Computed values

[a mean-field microkinetic model on rev-vdW-DF2 (worse than guessing on published processes)] thermal (plasma-free) ALD of Ir on Ir(100), Ir(CH2CHCH2)(CO)3 + H2 chemistry, doses: 10 Pa for 2 s then 100 Pa for 10 s, with 5 s purges (remark: this model missed its lab check; the precursor already loosens a ligand as it lands; the model has no sink for the precursor's carbon, so any that stays limits growth; unlimited, CVD-like growth from an endless supply of gas, with solid C favoured): net Ir growth per cycle (300 °C) = 4.2 atoms/nm², net Ir growth per cycle (400 °C) = 74 atoms/nm²
[r2SCAN] titanium substituted for rhodium at the coincidence interface of RhAl(110) and oxygen-terminated alpha-quartz SiO2(0001), solute coverage 1 atom per 1.25 nm², 10:6 coincidence cell, 0° rotation, SiO2 strained 0.9% and -1.1% (remark: this method missed its lab check; an idealized interface, with no sites tried inside the SiO2; the partner has distorted; the conductor would break within itself first; the fracture surfaces are metastable; the bare oxygen-rich face may have a lower form): Rice-Wang change in the work of separation per solute atom (negative if embrittling) (solute on the RhAl fracture surface) = 1.02 eV, change in the work of separation per area (solute on the RhAl fracture surface) = 0.13 J/m²
[RPBE ΔSCF on r2SCAN+rVV10 geometries] clean Ta(110), C atom (in C3H9Si; bonded to 3 H and Si) of the adsorbed product of the step SiHMe3 → SiMe3* + H*, coverage 0.81 × 10¹⁴ cm⁻² (remark: its lab check passed, but had no case like this; the product may have lower forms): core-level C 1s binding energy (from the Fermi level, calibrated to one measured line) = 283.89 eV
[LAK with a full core hole on r2SCAN geometries] amorphous InGaZnO4 (cooled at 3 K/ps), O atom (neighbours Ga at 1.85 Å (which has 5 O), Zn at 2.15 Å (4 O), In at 2.23 Å (6 O), In at 2.25 Å (5 O); 2.44 Å from the defect) at an O vacancy (charge +2; the missing O was bonded to 2 In and 1 Ga; nearest metals Ga at 2.3 Å, In at 2.5 Å, Zn at 2.6 Å, In at 2.9 Å and Zn at 3.2 Å), 1 eV broadening, energy scale calibrated to ZnO's measured peak (remark: not checked against measurements; a learned potential made the glass; includes a lasting rearrangement of the glass): peak cross-section of the O K-edge absorption (1st of 3 peaks) = 1.23 Mb, peak cross-section of the O K-edge absorption (2nd of 3 peaks) = 0.53 Mb, peak cross-section of the O K-edge absorption (3rd of 3 peaks) = 0.41 Mb
[HSE06-D3(BJ)//r2SCAN+rVV10] α-quartz SiO2(10-10) surface with 7.6 vicinal Si-OH groups per nm², etch step (*O)SiF3 + HF(g) + H2O(g) → *OH + H2O(g) + SiF4(g) (HF breaking the last Si-O back bond, with H2O as the proton's relay; once the site has reacted with 2 HF), 1.31 nm² surface cell (remark: r2SCAN+rVV10 missed its lab check on barriers; a higher saddle may lie on the way; a lower path may exist; the saddle covers only a later part of the step): activation barrier (from the adsorbed state) = 1.50 eV, transition-state energy (relative to the separated reactants) = 0.24 eV
[r2SCAN] amorphous Ga-Zn-O with Ga:Zn = 5:1, Ga atom (with a share of the trapped electrons; neighbours O at 1.85, 1.90 and 1.94 Å; nearest metal Ga at 2.41 Å; 1.57 Å from the defect) at an O vacancy (charge 0; the missing O was bonded to 2 Ga and 1 Zn; nearest metals Ga at 1.4 Å, Ga at 1.6 Å, Zn at 2.3 Å, Ga at 2.8 Å and Ga at 3.2 Å) (remark: not checked against measurements; a learned potential made the glass; with the core hole its sign may differ): initial-state Ga 1s binding-energy shift (relative to its element's mean in the defect-free film) = -0.04 eV, initial-state Ga 1s binding-energy shift (relative to the same atom without the defect) = 0.09 eV
[PBEsol on r2SCAN geometries] zirconium in place of an palladium atom in amorphous Pd80Si20, sample mean, one value per site (remark: not checked against measurements; a learned potential made the glass; some hops differ from the host atom's; sites were chosen for an easy hop of the host's atom): binding energy to a neighbouring Pd vacancy (positive if they attract) = 0.09 eV
[rev-vdW-DF2] clean Cu(100), ordered monolayer of the phosphonic acid C11H26NO3P (R-PO(OH)2 → RPO3H* + ½ H2, R = 11-aminoundecyl), 2-molecule cell, 5.26 molecules/nm² (remark: a proton has passed between the heads, so the equation gives their average form): number of gauche bonds in the tails = 0 per cell, mean number of bonds to the surface = 2.5 per molecule, mean bond length from the molecule's O to the surface's Cu = 2.03 Å
[PBEsol ΔSCF on r2SCAN geometries] monoclinic gallia, defect pair of an oxygen vacancy and zinc incorporated on the gallium sublattice (V_O–Zn_Ga), charge -1, on the O site with 3 Ga at 1.84 to 1.94 Å and the Ga site with 6 O at 1.94 to 2.07 Å, atom: Zn with 5 O at 1.98 to 2.15 Å, part of the defect (remark: such values missed their lab check, which had only other elements): core-level Zn 2p binding-energy shift (relative to Zn on Ga's site at charge -1) = 0.47 eV
[rev-vdW-DF2] bond cleavage in SiBr3N(CH3)2* to yield N(CH3)2* and SiBr3* on the Si-terminated HfSi(210) slab (bulk cell with b < c < a) (remark: this method missed its lab check; the path may rise further; a lower path, on which other bonds change too, may exist; only an estimate, as no saddle converged): activation barrier from the adsorbed reactant = 0.46 eV, energy of the transition state relative to the gas-phase reactant = -0.66 eV
[harmonic transition-state theory on RPBE//rev-vdW-DF2] reaction Ru(Me-amd)2(CO)2* → Ru(Me-amd)2(CO)* + CO* on Ru(0001) precovered with 23.9 B per nm², 1.59 nm² cell, Me-amd: N,N'-dimethylacetamidinate (remark: the surface itself rearranges; the barrier may be too high, as the path starts above the reactants' lowest state; the search may have missed a lower arrangement of the layer; may be too fast, as any rise to the separated fragments isn't counted): log10 of the forward rate constant in s⁻¹ (200 °C) = -26.6, log10 of the forward rate constant in s⁻¹ (300 °C) = -19.8, log10 of the forward rate constant in s⁻¹ (400 °C) = -15.0
[r2SCAN] substitutional carbon (C_O) with additional hydrogen near the a-HfO2/a-InGaZn4O7 heterointerface, 0.2 Å deep in a-HfO2, measured from interface 1 (remark: one site in one model; one charge is only metastable; the passivant doesn't stay bonded at the defect; includes a wider rearrangement of the stack; its depth differs with its charge; the same calculation in HSE06 missed its lab check): transition level above valence band of amorphous InGaZn4O7 (+1/0) = 2.81 eV
[HSE06] substitutional nitrogen impurity (N_O) in an amorphous oxide of Ga and Zn in the atomic ratio 1:1, O site originally coordinated by two Ga at 1.85 and 1.89 Å and two Zn at 2.12 and 2.25 Å (remark: a learned potential made the glass; not checked against measurements, and a related check on crystals missed; one site in one model): reaction energy of filling the O vacancy (negative if favourable) (from ½N2, charge 0 when empty and -1 when filled, Fermi level at the conduction band minimum) = -0.52 eV, reaction energy of filling the O vacancy (negative if favourable) (from ½N2, charge +2 when empty and -1 when filled, Fermi level at the conduction band minimum) = -1.55 eV
[r2SCAN] tantalum hemicarbide (Ta2C) in P-3m1, vacancy-assisted cadmium migration, occupying the Ta lattice site, associated with a missing Ta atom: magnetic moment of Cd (in the lowest state) = 0 μB, relaxation volume (in the lowest state) = 0.6 Å³, shortest Cd-C distance (in the lowest state) = 2.49 Å, shortest Cd-Ta distance (in the lowest state) = 2.84 Å
[HSE06] near-interface C interstitial in the nitrided SiO2/4H-SiC(11-20) stack, defect bonded to 1 O and 1 Si at q = +2 and to 1 O and 2 Si at q = -1, located in amorphous SiO2 5.3 Å from interface 2 (remark: one site in one model; a metastable level; includes a wider rearrangement of the stack; this method missed its lab check): transition level above valence band of 4H-SiC (+2/+1) = 0.45 eV, transition level below conduction band of 4H-SiC (+2/+1) = 2.68 eV, transition level above valence band of amorphous SiO2 (+2/+1) = 3.02 eV, transition level below conduction band of amorphous SiO2 (+2/+1) = 4.45 eV
[harmonic transition-state theory on RPBE//rev-vdW-DF2] SiH3CH3* → SiH2CH3* + H* on the Si-terminated TaSi2(10-12) surface with 3.9 N(CH3)2/nm² preadsorbed, surface cell area 1.53 nm² (remark: an adsorbed state may be short-lived; the surface itself rearranges; the layer rearranges into a higher form than its reference, and a lower one may exist; getting through the layer probably has a higher barrier; the reactant is unbound in this method, so this means little): log10 of the forward rate constant in s⁻¹ (200 °C) = 3.7, log10 of the forward rate constant in s⁻¹ (300 °C) = 4.9, log10 of the forward rate constant in s⁻¹ (400 °C) = 5.8
[r2SCAN molecular dynamics] initially bare Ge(100), with buckled dimers (p(2×2)), then modified (added HF: 1.6 per nm²), recoil ejection of GeF from the surface, kick along the outward normal to the group GeF as a whole, which has 3 Ge-Ge bonds to the surface and whose Ge lies 1.68 Å below the highest atom, 1.28 nm² cell at 0 K, one trajectory after a recoil of 6.676 eV: largest displacement in the slab (as the GeF comes clear) = 1.35 Å
[r2SCAN on HSE06 geometries] gallium(III) nitride (GaN), defect pair of zinc incorporated on the gallium sublattice and magnesium incorporated on the gallium sublattice (Zn_Ga–Mg_Ga), charge 0, spin 1, about Cs symmetry, nucleus: Mg with 4 N at 2.02 to 2.09 Å, part of the defect, 2.09 Å from the atom with the most spin (remark: probably depends on the cell's size): quadrupole coupling eQVzz/h of ²⁵Mg = 6.84 MHz, net spin on the atom (in its Voronoi cell) = 0.011 electrons
[RPBE on r2SCAN geometries] Nb on Ta's site in amorphous Ni50Ta50, mean over sites (remark: not checked against measurements; a learned potential made the glass; only 1 site gave a value; sites were chosen for an easy hop of the host's atom): binding energy to a neighbouring Ta vacancy (positive if they attract) = -0.08 eV, barrier to hop into a neighbouring Ta vacancy = 0.10 eV
[PBEsol ΔSCF on r2SCAN geometries] amorphous SiO2 between Mo(110) electrodes with 1.8 more O per nm², O atom (bonded to 1 Si at 1.57 Å and 1 Mg at 1.84 Å with an angle of 123°; bonded to the added Mg; 4.6 Å into the amorphous SiO2 from the electrode's outer plane) at Mg on Si's site (3.2 Å into the amorphous SiO2 from the electrode's outer plane) in a stack (remark: atoms' shifts narrowly missed their lab check; one small model of the interface; the stack has a lower, rebuilt form; includes a wider rearrangement of the stack; the oxide's binding energies are probably too high): core-level O 1s binding energy (from the Fermi level, calibrated to one measured line) = 530.70 eV
[rev-vdW-DF2//r2SCAN+rVV10] S-covered Si(100) at 3.4 S atoms/nm², starting from the clean p(2×2) buckled-dimer surface, reaction H2S(g) → S(surface) + H2(g), 1.18 nm² surface cell (remark: r2SCAN+rVV10 missed its lab check on metals; a rebuilt layer, which a real surface needn't reach): mean reaction energy (from zero up to this coverage) = -1.58 eV
[harmonic transition-state theory on RPBE//rev-vdW-DF2] the reaction Rh(CH2CHCH2)3* → Rh(CH2CHCH2)2* + CH2CHCH2* on Rh(211) precovered with 7.9 NH per nm², 1.78 nm² cell (remark: may be too fast, as any rise to the separated fragments isn't counted): log10 of the reaction probability per collision from the gas (300 °C, if the layer doesn't block it) = -17.6
[r2SCAN] bismuth (Bi) in R-3m, decohesion between adjacent (11-20) planes, A7 structure, cleaved between atomic layers separated by 2.27 Å (remark: not checked against measurements; may depend on the slab's thickness): relaxed work of separation (both faces together, in the 1×1 cell) = 0.970 J/m²
[r2SCAN+rVV10] clean Mo(110), C atom (in C14H20HfO; bonded to 3 C, and to Mo of the surface) of reacted Hf(MeCp)2Me(OMe) (rearranged), coverage 0.65 × 10¹⁴ cm⁻² (remark: other products may be lower): shortest bond length C-C = 1.45 Å, longest bond length C-C = 1.50 Å, bond length C-Mo (to the surface) = 2.31 Å, height above the adsorbate-free surface's top heavy atom = 2.4 Å
[LAK on r2SCAN geometries] amorphous In-Ga-Zn oxide (In:Ga:Zn = 1:3:2), O atom (bonded to 2 In and 1 Zn; 3.16 Å from the defect) at interstitial H (charge -1; as H on metal; nearest metals Ga at 1.8 Å, In at 2.1 Å, Ga at 2.5 Å, Zn at 2.6 Å and Ga at 2.6 Å) (remark: such values missed their lab check; a learned potential made the glass; usually not the lowest form at this charge): quadrupole coupling C_Q of ¹⁷O = 5.05 MHz
[DD-RSH-CAM] YAG (yttrium aluminum garnet), iridium incorporated on the aluminum sublattice (Ir_Al), Wyckoff 16a site, 6-fold coordinated by O, mean neighbour distance 1.92 Å (remark: a further charge may be stable; the carriers may be the host's own; a charge may not be stable): highest stable charge = 3 e, lowest stable charge = -4 e
[PBEsol on HSE06 geometries] cubic yttrium(III) oxide in Ia-3, defect pair of hafnium incorporated on the yttrium sublattice and aluminum incorporated on the yttrium sublattice (Hf_Y–Al_Y), charge 0, spin 1/2, on the Y site with 6 O at a mean 2.28 Å and the Y site with 6 O at a mean 2.28 Å, about C1 symmetry, nucleus: Y with 6 O at 2.26 to 2.35 Å, 3.8 Å from the atom with the most spin (remark: hardly checked against measurements for such a metal; the orbital term is left out, and may be large; the isotropic part lacks core polarization): isotropic ⁸⁹Y hyperfine coupling a = -22.9 MHz, axial ⁸⁹Y hyperfine coupling b (A∥ = a + 2b) = -2.34 MHz
[HSE06] carbon (C) in Fd-3m, substitutional rhenium (Re_C), total magnetic moment 1 μB for q = 0 and 0 μB for q = -1 (remark: such energies were too low in their lab check): vertical emission energy if radiative (electron capture at charge 0) = 2.03 eV, vertical photoionization energy (electron release from charge -1) = 2.10 eV, vertical emission energy if radiative (hole capture at charge -1) = 3.20 eV, vertical photoionization energy (hole release from charge 0) = 3.26 eV
[r2SCAN with HSE06 band edges] rhombohedral perovskite lanthanum aluminum oxide, interstitial copper atom (Cu_i) (remark: a lower state may be missing; less sure for a partly filled d or f shell; r2SCAN misplaces the host's 4f levels; may be too deep; the host's gap may be too narrow; only probably shallow): transition level above valence band (+1/0) = 5.16 eV, transition level below conduction band (+1/0) = 0.16 eV
[HSE06 ΔSCF] GeO2/Ge(001) interface, O atom (bonded to 2 Ge at 1.72 to 1.73 Å with an angle of 158°; 3.6 Å from the defect's centre; 2.9 Å into the amorphous GeO2 from the interface) at a Ge dangling bond (backed by two Ge and one O) with added F (charge 0; 0.1 Å into the Ge from the interface) in a stack (remark: atoms' shifts narrowly missed their lab check; one small model of the interface): core-level O 1s binding-energy shift (relative to the mean line inside the amorphous GeO2 without the defect) = -0.20 eV
[DD-r2SCAN] bixbyite In2O3 in Ia-3, Mo on In's site next to interstitial H, on the In site with 6 O neighbours at a mean 2.19 Å, net spin 1 μB at charge +3 and 2 μB at charge +2 (remark: the pair isn't bound at some charges): transition level above valence band (+3/+2) = 2.29 eV, transition level below conduction band (+3/+2) = 1.23 eV
[LAK on r2SCAN geometries] amorphous In-Zn-O with In:Zn = 1:5, O atom (of a hydroxyl; neighbours Zn at 2.01 Å (which has 4 O), Zn at 2.14 Å (4 O), In at 2.49 Å (6 O); H at 0.976 Å; 0.98 Å from the defect) at interstitial H (charge +1; as a hydroxyl; nearest metals Zn at 2.4 Å, Zn at 2.4 Å, Zn at 2.6 Å, Zn at 2.6 Å and In at 2.7 Å) (remark: such values missed their lab check; a learned potential made the glass): quadrupole coupling C_Q of ¹⁷O = -5.80 MHz, field-gradient asymmetry η = 0.03